Within GGA-PBEsol, Ti5Pd2NiSi8 in Pm, No. 6 is found to have an E_f of -0.62 eV per atom.